Computed values

| Formula | Space group | Method | Logarithmic derivative of the magnetic moment with respect to volume | Bulk modulus −V(∂P/∂V) [GPa] |
|---|---|---|---|---|
| Y4P2Se | R-3m, #166 | r2SCAN+rVV10 | -0.19 | 71.9 |
| VZnAl2 | P4/mmm | r2SCAN | 2.64 | 108 |
| V-Fe-Co compound VFeCo2 | P4/mmm, #123 | r2SCAN | 1.58 | 192 |
| SrCaCr(PO4)2 | P-1 | r2SCAN+U | 0.37 | 73.4 |
| Ba2Co5Ge4 | C2/m | r2SCAN | 1.70 | 63.9 |
| CaLa3GaSi3 | Pmm2 | r2SCAN | 0.21 | 61.9 |
| Cr2S3 | P-31c | r2SCAN | 0.41 | 73.9 |
| NiMnTe6 (nickel manganese telluride) | R-3, #148 | r2SCAN | 1.46 | 37.6 |
| La2MnGe4 (lanthanum manganese germanide) | Amm2, #38 | r2SCAN | 0.45 | 70.2 |
| Mo-Rh-Al compound MoRh2Al8 | Immm, #71 | r2SCAN | 0.78 | 147 |
| Sr2ScHfO6 (strontium scandium hafnium oxide) | C2/m, #12 | r2SCAN | 0.38 | 140 |
| Mg-Mn-Pt-Al compound MgMnPt4Al2 | R-3m, #166 | r2SCAN | 0.27 | 178 |